First-principles data

* BeCdSe2 in I-42d, no. 122, carriers: holes: PBEsol, with HSE06's band energies acoustic-phonon contribution to the hole resistivity, to the nearest 5% 5 %, HSE06 valence-band density-of-states mass 0.73 m_e
* F5Fe4O3 in Cmcm, no. 63: r2SCAN+U site magnetic moment (max.) 3.93 μB, J_s 0.09 T, energy change from FM to the most stable non-FM ordering -156 meV per magnetic atom
* CeCmO4 in R-3m, no. 166: r2SCAN volume 13.3 A^3/atom
* pilsenite (Bi4Te3) in R-3m: r2SCAN+rVV10 D_calc 8.32 g/cc, energy relative to the most stable decomposition products -8 meV per atom, energy of cohesion 2.71 eV atom⁻¹, density of states at the Fermi level 0.02 per eV per atom [measured: density 8.45 g/cm³ (pilsenite)]
* ordered Sn0.75Ge0.25 in P2/c, no. 13, temperature: 300, bands: hse06, doping: 20: r2SCAN's bands fitted to HSE06's (with spin-orbit coupling) HSE06+SOC band gap of the bands used (negative for band overlap) 0.27 eV
* BBeO6VZn in C2, no. 5: r2SCAN volume 10.1 A^3/atom
* dipalladium silicide in P-62m, no. 189, wavelength: 633, thickness: 10: r2SCAN minimum plasma energy over polarizations 4.22 eV, ratio of the second-largest to the largest principal plasma energy 0.84, spectral reflectance at 633 nm 51 %, quasi-static Q_LSPR (−ε_1/ε_2) at 633 nm 0.00, CIELAB L* 77, redness (a*) 0.00
* Ga3AlP4 in P-43m: HSE06 ΔH_f -0.57 eV atom⁻¹
* CuLi2Sb in F-43m, no. 216: HSEsol magnetic moment 0.00 μB per atom
* Ag2O3Pd in C2/m, no. 12: HSE06 computed band gap 1.17 eV
* MgTi2O5 in Cc: r2SCAN D_calc 3.95 g/cc, energy relative to the most stable decomposition products 24 meV per atom, energy of cohesion 6.40 eV atom⁻¹ [measured: MgTi2O5 (Cmcm): density 3.58 g/cm³]
* GeIrOsP3 in Pm, no. 6: HSE06 magnetic moment 0.00 μB per atom
* Al2BiHgSbTe in Cm, no. 8: r2SCANh volume 32.3 A^3/atom
* cesium orthophosphate in Pnma, no. 62: r2SCAN D_calc 4.63 g/cc, energy relative to the most stable decomposition products -178 meV per atom, energy of cohesion 4.45 eV atom⁻¹
* LaPd4Ag in Cmmm, (130) surface: r2SCAN γ_surf 1.32 J/m^2
* O6Sn3W in C2/m, no. 12, (021) face: r2SCAN γ_surf 0.28 J/m^2